Relaxed structures from a DFT study of the aqueous cleavage of the Si-O bond of SiF3-OSiH3 (a cluster model of SiO2) by F⁻; 2 further explicit waters

They can include metastable forms and fragments. Learned potentials proposed many of the starting structures.

The products' complex (4 F, 7 H, 3 O and 2 Si atoms, charge -1, singlet), relaxed in B3LYP-D4 in a continuum of water:
16
pbc="F F F"
F -2.338 -0.284 2.338
Si -2.358 0.014 0.726
F -3.217 1.319 0.227
F -3.739 -0.944 0.573
O 1.097 -0.476 -1.104
Si 2.287 -1.351 -0.353
F -1.007 1.061 0.963
O -1.543 -0.941 -0.341
O 0.799 2.151 -0.735
H 1.951 -2.777 -0.567
H 3.619 -1.053 -0.938
H 2.329 -1.057 1.102
H 1.115 0.519 -1.027
H -0.613 -0.71 -0.557
H 1.506 2.594 -0.241
H 0.114 1.935 -0.067

An intermediate (4 F, 7 H, 3 O and 2 Si atoms, charge -1, singlet), relaxed in B3LYP-D4 in a continuum of water:
16
pbc="F F F"
F -0.644 1.648 2.364
Si -0.932 0.712 1.055
F -2.161 1.099 0.049
F -1.999 -0.224 1.983
O 0.027 -0.6 0.722
Si -0.019 -2.174 1.255
F 0.089 1.729 0.149
O 1.532 -0.568 -1.755
O 0.442 1.94 -2.569
H 0.091 -2.235 2.73
H -1.257 -2.852 0.808
H 1.154 -2.842 0.644
H 1.247 0.263 -2.188
H 1.075 -0.537 -0.892
H 1.094 2.634 -2.746
H 0.261 2.006 -1.609

An intermediate (4 F, 7 H, 3 O and 2 Si atoms, charge -1, singlet), relaxed in B3LYP-D4 in a continuum of water:
16
pbc="F F F"
F -3.038 -0.185 0.691
Si -1.387 -0.061 0.406
F -0.993 -0.869 1.85
F -1.32 -1.527 -0.428
O 0.596 0.008 0.211
Si 1.732 -0.51 1.34
F -1.272 1.417 1.232
O -1.507 0.763 -1.118
O 0.87 0.556 -2.316
H 1.548 0.243 2.596
H 1.632 -1.967 1.567
H 3.049 -0.191 0.74
H 0.887 0.181 -0.741
H -1.651 1.712 -1
H 0.959 -0.23 -2.878
H -0.105 0.659 -2.152

An intermediate (4 F, 7 H, 3 O and 2 Si atoms, charge -1, singlet), relaxed in B3LYP-D4 in a continuum of water:
16
pbc="F F F"
F 2.007 0.561 0.562
Si 1.166 -0.291 -0.632
F 1.765 0.67 -1.87
F 0.284 -1.268 -1.707
O -0.247 0.675 -0.325
Si -1.61 0.835 -1.221
F 2.449 -1.395 -0.727
O 0.515 -1.475 0.816
O -0.72 0.328 2.347
H -1.319 1.123 -2.649
H -2.37 1.982 -0.66
H -2.483 -0.366 -1.149
H 1.225 -2.008 1.212
H 0.089 -0.958 1.556
H -0.597 0.776 1.478
H -0.155 0.811 2.969

An intermediate (4 F, 7 H, 3 O and 2 Si atoms, charge -1, singlet), relaxed in B3LYP-D4 in a continuum of water:
16
pbc="F F F"
F -2.034 -0.123 1.778
Si -1.095 -0.269 0.436
F 0.279 0.064 1.414
F -2.488 -0.53 -0.488
O -0.515 -1.779 0.059
Si 0.85 -2.616 0.443
F -1.998 2.06 -2.352
O -0.754 1.077 -0.503
O 1.433 2.605 -0.064
H 0.757 -3.927 -0.244
H 0.955 -2.849 1.904
H 2.069 -1.914 -0.029
H 2.118 2.133 0.436
H 0.066 1.596 -0.295
H 1.86 2.837 -0.904
H -1.505 1.635 -1.59
